compound & case & method & remark & result \\
\hline
Ge(111) with 1 ML on-top Cl (one per top Ge) and 2.4 O/nm² adsorbed & reaction O(g) → O(surface), 1.25 nm² cell & r2SCAN+rVV10 & this method missed its lab check on metals; a rebuilt layer, which a real surface needn't reach & mean reaction energy (from zero up to this coverage) -4.81 eV \\
S/Rh(100) with 0.9 S atoms nm⁻² adsorbed on the originally clean surface & reaction H2S(g) → S(surface) + H2(g), 1.15 nm² cell & rev-vdW-DF2//r2SCAN+rVV10 & r2SCAN+rVV10 missed its lab check & mean reaction energy (from zero up to this coverage) -2.91 eV \\
4H-SiC(0001) surface with every top-layer Si capped by one H, after 6.1 H per nm² are exchanged for Cl & reaction H(surface) + HCl(g) → Cl(surface) + H2(g), 0.98 nm² cell & HSE06//r2SCAN+rVV10 & r2SCAN+rVV10 missed its lab check on metals; on the hexagonally stacked one of this polytype's two terraces & mean reaction energy (from zero up to this coverage) -0.59 eV; mean reaction energy (from 3.1 per nm² up to this coverage) -0.46 eV \\
N/Ag(111) with 1.2 N atoms nm⁻² adsorbed on the originally clean surface & reaction N(g) → N(surface), 0.86 nm² cell & rev-vdW-DF2//r2SCAN+rVV10 & r2SCAN+rVV10 missed its lab check & mean reaction energy (from zero up to this coverage) -2.28 eV \\
GaN(0001) with every outermost Ga singly capped (NH2:NH3 = 3:1), after adsorptive uptake of 1.0 HCl nm⁻² & reaction HCl(g) → HCl(surface, split or whole), 1.05 nm² cell & r2SCAN+rVV10 & not checked against measurements; a rebuilt layer, which a real surface needn't reach; the polar slab has an unscreened field & mean reaction energy (from zero up to this coverage) -1.48 eV \\